HSE06 run on H_S point defect in suspended monolayer 1T-SnS2 (remark: such sites, shapes and spins missed their lab check) finished: net spin moment (charge +1) = 0.0 μB, distance from the H atom to its nearest neighbour, Sn (charge +1) = 1.77 Å, Bader charge of the H atom (charge +1) = -0.39 e, net spin moment (charge 0) = 1 μB, distance from the H atom to its nearest neighbour, Sn (charge 0) = 1.79 Å, Bader charge of the H atom (charge 0) = -0.39 e
HSE06 run on near-interface oxygen vacancy in a-SiO2/a-InGaZnO4, structural model 2, 3.2 Å deep in the a-InGaZnO4 layer measured from interface 1, bonded to 2 Ga and 1 Zn (remark: one site in one model; this method missed its lab check) finished: isotropic Ga-69 hyperfine coupling of the atom with the most spin (charge state +1) = 3311.0 MHz
ωB97M-V//ωB97X-D3(BJ) run on gaseous CrOF4, name: tetrafluorooxochromium finished: F 2p share of the orbital emptied by vertical ionization = 99 %, root-mean-square radius of the orbital emptied by vertical ionization = 1.6 Å
PBEsol on HSE06 geometries run on amorphous HfO2 on an amorphous In3GaZn2O8 substrate, model's only O atom bonded to two Zn and one Hf in the amorphous In3GaZn2O8 in a stack (remark: atoms' shifts narrowly missed their lab check; one small model of the interface) finished: initial-state O 1s binding-energy shift (relative to the mean line inside the amorphous In3GaZn2O8) = -0.13 eV
PBE0-D3(BJ) run on gaseous Nb(OMe)5 finished: shortest Nb-O distance (centre to ligand) = 1.883 Å, longest Nb-O distance (centre to ligand) = 1.914 Å, intrinsic atomic orbital charge on the central Nb = 1.81 e, Bader charge on the central Nb = 2.86 e
scalar-relativistic MP2 run on single gas-phase pair of neutral Hg and Tl atoms, classical trajectories on the repulsive branch of the lowest potential curve found, at the stated c.m. energy (remark: not checked against measurements) finished: momentum-transfer cross section (at 100 eV) = 6.30 Å², momentum-transfer cross section (at 300 eV) = 4.19 Å²
HSE06 run on SiO2 film on the GaN(1-100) substrate, Si atom (bonded to 4 O at 1.58 to 1.63 Å; 5.9 Å into the amorphous SiO2 from the interface) in a stack (remark: one small model of the interface) finished: intrinsic-atomic-orbital (IAO) charge of Si (ground state) = 1.86 e
r²SCAN+rVV10 run on Hf-substituted wurtzite GaN (cation-site fraction 12.5%) with compensating cation vacancies (cation-site fraction 4.17%), stress-free, one Ga40Hf6N48 SQS, homogeneous ferroelectric reversal along the path through the layered-hexagonal nonpolar reference (remark: this method missed its lab check; real films switch at far lower fields) finished: intrinsic coercive field from the path's steepest slope (forward) = 27.0 MV/cm, intrinsic coercive field from the path's steepest slope (backward) = 27.4 MV/cm
transition-state theory on RPBE//r²SCAN+rVV10 run on hydroxylated β-Ga2O3(010), with 5.8 terminal OH and 5.8 bridging OH per nm², reaction O-GaMe2* + H2O → O-GaMe(OH)* + CH4 (co-reactant's ligand exchange; following O-H* + GaMe3 → O-GaMe2* + CH4; the grafted Ga is bonded to one O and one OH of the surface), 1.37 nm² cell (remark: r2SCAN+rVV10 missed its lab check on barriers) finished: log10 of the rate of crossing the barrier in s⁻¹ (from the gas at 1 Torr, per free site, 100 °C) = -7.9, log10 of the rate of crossing the barrier in s⁻¹ (from the gas at 1 Torr, per free site, 200 °C) = -5.9, log10 of the rate of crossing the barrier in s⁻¹ (from the gas at 1 Torr, per free site, 300 °C) = -4.6, log10 of the rate of crossing the barrier in s⁻¹ (from the gas at 1 Torr, per free site, 400 °C) = -3.6
PW6B95-D3(BJ)//ωB97X-D3(BJ) run on pre-reaction complex of the gas-phase reaction MoO2Br2 + HOSiH2OSiH2OH → MoO2(OSiH2OSiH2OH)Br + HBr, singlet; path: proton relay through the neighboring OH; second reactant: a molecular model of a pair of neighbouring silanols; surface modeled: silica (remark: not checked against measurements) finished: enthalpy at 298 K relative to the separated reactants = -69.7 kJ/mol
B3LYP-D4/C-PCM run on first transition state in the aqueous cleavage of the Sb-O bond of Sb(OH)2-OSb(OH)2 (a cluster model of the native oxide of a III-V compound of Sb) by HF, 3 further explicit waters, etchant at 1 mol/L, associative path; at this point: Sb-F forms and 2 H transfers finished: Sb-O distance (bond to the leaving group) = 1.987 Å, magnitude of the imaginary frequency = 99 cm-1, Sb-F distance (forming bond) = 2.745 Å, angle between the forming bond and the bond to the leaving group = 88 degrees
HISS run on monoclinic ZrO2, F_i defect, N↑ − N↓ equivalent to 2 μB at q = +1 and 1 μB at q = 0, higher-lying local minimum at q = +1 (remark: the same atoms are lower as another defect; such values missed their lab check) finished: vertical emission energy if radiative (electron capture at charge +1) = 3.96 eV
HSE06 run on Si dangling bond (backed by two Ge and one O) with added NH2 near the interface of HfO2/SiO2 on Si0.75Ge0.25(001) strained to Si, in Si0.75Ge0.25, 0.4 Å from interface 4 (lower (001) face of Si0.75Ge0.25, against SiO2) (remark: one site in one model) finished: net spin moment (charge state 0) = 0.00 μB
harmonic transition-state theory on RPBE//rev-vdW-DF2 run on dissociation of adsorbed CH2C(CH)O into adsorbed CH2C(C)O and H on Rh(111) finished: log10 of the forward rate constant in s⁻¹ (200 °C) = 12.6, log10 of the forward rate constant in s⁻¹ (300 °C) = 12.9, log10 of the forward rate constant in s⁻¹ (400 °C) = 13.1, log10 of the backward rate constant in s⁻¹ (300 °C, per site at unit coverages) = 11.8
PBEsol ΔSCF on r²SCAN+rVV10 geometries run on clean TiN(100), F atom (in F2S, which has no bond to the surface; bonded to S; one of 2 alike) of reacted SF6 (split into F2S (with no bond to the surface) and 4 × F (on Ti)), surface coverage 0.86 nm⁻² (remark: its lab check passed, but had no case like this; other products may be lower; a charge-transfer final state, so the main line may lie higher) finished: core-level F 1s binding energy (from the Fermi level, calibrated to one measured line) = 686.03 eV
r²SCAN-D4//ωB97X-D3(BJ) run on gas-phase reaction e + RuCl2(NH2) → NH2⁺ + RuCl2 + 2e (remark: not checked against measurements) finished: thermochemical threshold energy at 0 K = 13.36 eV
LAK on r²SCAN geometries run on amorphous In-Ga-Zn oxide (In:Ga:Zn = 3:1:1), O atom (neighbours Zn at 1.95 Å (which has 4 O), In at 2.11 Å (5 O), In at 2.15 Å (6 O), In at 2.20 Å (6 O); 2.27 Å from the defect) at an O vacancy holding one H (charge +1; as H on metal; the missing O was bonded to 1 In and 3 Zn; nearest metals Zn at 2.0 Å, Zn at 2.1 Å, Zn at 2.4 Å, In at 2.5 Å and In at 3.0 Å) (remark: such values missed their lab check; a learned potential made the glass; the sign means little, as η is near 1) finished: quadrupole coupling C_Q of ¹⁷O = -1.96 MHz, field-gradient asymmetry η = 0.92
LAK on r²SCAN geometries run on a-InGaZnO4, Zn atom (bonded to 4 O; to 5 O without the defect; 2.14 Å from the defect) at an O vacancy (charge +2; the missing O was bonded to 1 In, 1 Ga and 1 Zn; nearest metals Ga at 2.1 Å, Zn at 2.1 Å, In at 2.5 Å, Ga at 3.0 Å and Zn at 3.4 Å) (remark: such values missed their lab check; a learned potential made the glass) finished: quadrupole coupling C_Q of ⁶⁷Zn = -23.8 MHz
PBEsol on r²SCAN+rVV10 geometries run on a free-standing (110) film of 2 cation layers cut from α-PbO2-type (Pbcn) TiO2, indexed on a 4.5 × 5.5 × 4.9 Å cell, bare (remark: not checked against measurements; these methods wrongly put other TiO2 phases below rutile) finished: energy relative to the bulk rutile (P42/mnm) phase = 448.9 meV per cation, energy of the crystal that it was cut from relative to the bulk rutile (P42/mnm) phase = -23.0 meV per cation
r²SCAN+rVV10//rev-vdW-DF2 run on atomic I adsorbed on Al/Rh-terminated RhAl(110) (remark: the same calculation in rev-vdW-DF2 missed its lab check on binding energies) finished: harmonic free energy of adsorption at 10 Pa (200 °C) = -2.29 eV, harmonic free energy of adsorption at 10 Pa (300 °C) = -2.08 eV, harmonic free energy of adsorption at 10 Pa (400 °C) = -1.88 eV
r2SCAN run on amorphous oxide of In and Ga in the atomic ratio 3:1, O atom (neighbours In at 2.07 Å (which has 5 O), In at 2.09 Å (6 O), In at 2.14 Å (5 O); 3.36 Å from the defect) at an O vacancy (charge +1; the missing O was bonded to 1 In and 2 Ga; nearest metals Ga at 1.7 Å, In at 2.1 Å, Ga at 2.1 Å, Ga at 3.2 Å and In at 3.2 Å) (remark: a learned potential made the glass; this form is never the stable one in HSE06) finished: net s spin on the atom (in its PAW sphere) = 0.006 electrons, net p spin on the atom (in its PAW sphere) = 0.055 electrons
HSE06 ΔSCF on r²SCAN+rVV10 geometries run on amorphous SiO2 bearing 4.1 OH groups per square nanometer, surface O atom (bonded to Si, and to Hf of the adsorbate; 0.7 Å below the adsorbate-free surface's top heavy atom; one of 2 alike) beside the adsorbed product of the step O-H* + O-Hf(MeCp)2(OMe)* → (O)2Hf(MeCp)2* + MeOH (earlier: Hf(MeCp)2Me(OMe) binds at O-H and loses Me as CH4), surface coverage 0.69 nm⁻² (remark: its lab check passed, but had no case like this; one small patch, and a learned potential made the glass; the surface is metastable, as it has a lower form; the product may have lower forms) finished: core-level O 1s binding energy (from the vacuum level of the adsorbate-free surface, calibrated to one measured line) = 536.42 eV, core-level O 1s binding-energy shift (relative to the substrate's own line) = -1.75 eV
ωB97M-V//r²SCAN+rVV10 run on (11-20) face of alpha-AlF3, reaction Al(CH3)2* + F* + Al(CH3)3(g) → Al(CH3)3* + AlF(CH3)2(g) at a top Al atom (originally bonded to 5 F), A = 1.39 nm² per surface cell (remark: not checked against measurements; a state may be metastable; includes a rearrangement of the surface) finished: reaction energy of the ligand's uptake = 0.48 eV
BEEF-vdW on rev-vdW-DF2 geometries run on bare (0001)-oriented α-Al2O3 substrate, ordered monolayer of the sulfonic acid C4H10O3S (R-SO3H → RSO3* + H*, R = butyl, H* on a surface anion), surface density 3.41 molecules per nm², 2 in each cell (remark: not checked against measurements) finished: reaction energy per molecule (from the uncoated surface and the gas, negative if favourable) = -3.00 eV
HSE06 on r²SCAN geometries run on In-Ga-Zn oxide (amorphous, 3:2:1 metal atomic ratio), In atom (bonded to 5 O at 2.09 to 2.21 Å), defect-free quenched configuration #2 (remark: such values missed their lab check, which had only other elements; a learned potential made the glass; the sign means little, as η is near 1) finished: quadrupole coupling C_Q of ¹¹⁵In = -256 MHz
PBEsol run on 6-atom Ti cluster on the Cu(100) surface, most favorable adsorption geometry found, cluster unreacted with the surface (remark: the same calculation in r2SCAN+rVV10 missed its lab check; a larger cell may hold a lower, longer shape; rests on an intact structure that is metastable against reacting with the surface; its magnetic state differs between methods) finished: binding energy per atom against isolated adatoms (positive if bound) = 0.85 eV, energy to detach one atom as an isolated adatom = 1.02 eV, energy per atom relative to the bulk metal = 0.84 eV, binding energy per atom against free atoms (positive if bound) = 4.98 eV, energy to split into adsorbed clusters of 4 and 2 atoms = 0.99 eV, energy to split into adsorbed clusters of 3 and 3 atoms = 0.96 eV
PBEsol run on MoSi2-type Ti2Zn [I4/mmm], r2SCAN structure finished: ballistic conductance per area (across the (001) plane) = 0.628 ×10¹⁵ S/m², ballistic conductance per area (across the (100) plane) = 0.766 ×10¹⁵ S/m², ballistic conductance per area (across the (110) plane) = 0.741 ×10¹⁵ S/m², ballistic conductance per area (across the (101) plane) = 0.759 ×10¹⁵ S/m², ballistic conductance per area (across the (111) plane) = 0.740 ×10¹⁵ S/m²
r²SCAN + T-matrix and Boltzmann transport run on wurtzite BeO, Si_Be defect, +2 charge state, excluding phonon scattering by free carriers, isotropic average (remark: this method missed its lab check on dopants that give free carriers; the defect's scattering is probably a little low) finished: lattice thermal conductivity at 300 K (1e17 defects/cm³) = 353 W/(m K), lattice thermal conductivity at 300 K (1e18 defects/cm³) = 349 W/(m K), lattice thermal conductivity at 300 K (1e19 defects/cm³) = 316 W/(m K), lattice thermal conductivity at 300 K (1e20 defects/cm³) = 191 W/(m K), lattice thermal conductivity at 300 K (1e21 defects/cm³) = 78.1 W/(m K)
transition-state theory on PBE0-D3(BJ) run on gas-phase reaction SiH3(NEt2) + NH3 → SiH2(NH2)(NEt2) + H2 (remark: not checked against measurements; the barrier from the reactants' complex may be much higher) finished: log10 of the rate per molecule in s⁻¹ under 100 Pa of the co-reactant (200 °C) = -12.8, log10 of the rate per molecule in s⁻¹ under 100 Pa of the co-reactant (300 °C) = -10.2, log10 of the rate per molecule in s⁻¹ under 100 Pa of the co-reactant (400 °C) = -8.4
PBEsol + Landauer transport run on hcp Re bicrystal boundary of symmetric tilt type, GB plane (10-14), tilt axis [1-210] (remark: the same calculation in r2SCAN missed its lab check) finished: specific resistance = 0.774 fΩ m², mean electron reflection probability = 52.9 %, Landauer conductance per area = 0.6836 ×10¹⁵ S/m²
r2SCAN run on BN [F-43m], Hf on B's site, charge +1 finished: distance from Hf to N (the 4 nearest N) = 1.90 Å, stretching force constant between Hf and N (the 4 nearest N) = 31.3 eV/Å²
PBE0-D3(BJ) run on gas-phase reaction SiCl4(NMe3) → SiCl4 + NMe3 (remark: not checked against measurements; a ligand is only loosely held) finished: bond dissociation enthalpy at 298 K = 17.6 kJ/mol, reaction entropy at 298 K and 1 bar = 143 J/(mol K)